DFT results

ωB97M-V//ωB97X-D3(BJ) run on gaseous GaCl3(OMe2), name: trichloro(dimethyl ether)gallium finished: weight of Ga-centered 4s orbitals in the fragmented anion's excess-electron orbital = 36 %, weight of Cl-centered 3p orbitals in the fragmented anion's excess-electron orbital = 34 %, weight of Ga-centered 4p orbitals in the fragmented anion's excess-electron orbital = 23 %, contribution from outside the free atoms' occupied shells to the added electron's orbital in the fragmented anion = 6 %, root-mean-square radius of the orbital occupied by the excess electron in the dissociated anion = 2.0 angstrom